{"compound": "MgTiAuAg", "space_group": "F-43m", "method": "MACE-MPA-0 (machine-learned potential)", "remark": "without LO-TO splitting", "top zone-centre optical mode [1/cm]": 245}
{"compound": "Fe3Co5", "space_group": "P3m1", "method": "PBEsol", "remark": "without LO-TO splitting", "top zone-centre optical mode [1/cm]": 322}
{"compound": "RhCo2Ni", "space_group": "I4/mmm", "method": "SevenNet-l3i5 (machine-learned potential)", "remark": "without LO-TO splitting", "top zone-centre optical mode [1/cm]": 280}
{"compound": "NiAuAgIn2", "space_group": "P3m1", "method": "MACE-MPA-0 (machine-learned potential)", "remark": "without LO-TO splitting", "top zone-centre optical mode [1/cm]": 180}
{"compound": "Ga2TeSe", "space_group": "Pnma", "method": "PET-OMat-S+D3(BJ) (machine-learned potential)", "remark": "without LO-TO splitting", "top zone-centre optical mode [1/cm]": 287}
{"compound": "Sr2AuN", "space_group": "R-3m", "method": "PBEsol", "remark": "without LO-TO splitting", "top zone-centre optical mode [1/cm]": 365}
{"compound": "Cu2ZnBr4", "space_group": "I-42m", "method": "MACE-MPA-0 (machine-learned potential)", "remark": "without LO-TO splitting", "top zone-centre optical mode [1/cm]": 187}
{"compound": "Pb2SnSTe2", "space_group": "P-3m1", "method": "PBEsol", "remark": "without LO-TO splitting", "top zone-centre optical mode [1/cm]": 179}
{"compound": "In2S2Se", "space_group": "R-3m", "method": "rVV10", "remark": "without LO-TO splitting", "top zone-centre optical mode [1/cm]": 265}
{"compound": "ScNbPt2Sn2", "space_group": "Pmn2_1", "method": "PET-OMat-S+D3(BJ) (machine-learned potential)", "remark": "without LO-TO splitting", "top zone-centre optical mode [1/cm]": 267}
{"compound": "Hf2S2SeTe", "space_group": "Pm", "method": "PET-OMat-S+D3(BJ) (machine-learned potential)", "remark": "without LO-TO splitting", "top zone-centre optical mode [1/cm]": 309}
{"compound": "BaMnPtO6", "space_group": "P312", "method": "CHGNet 0.3.0 (machine-learned potential)", "remark": "without LO-TO splitting", "top zone-centre optical mode [1/cm]": 536}